Computed values

Calculations on interstitial Cu in amorphous HfAl2O5 (mean over sites) with HSE06 (remark: this method missed its lab check; a learned potential made the glass; only 3 of 6 sites gave a value) yield a vertical charge transition level above the VBM, charge +3 to +2 of 1.43 eV and a vertical trap depth below the conduction band edge for q = +3 → +2 of 4.35 eV.
Calculations on amorphous Hf53Al47 oxide with r2SCAN+rVV10 (remark: a learned potential made the glass; this method failed its lab check; its conductivities tend to be low) yield an Allen–Feldman thermal conductivity κAF at 300 K of 0.886 W/mK and a thermal diffusivity (300 K) of 0.349 mm²/s.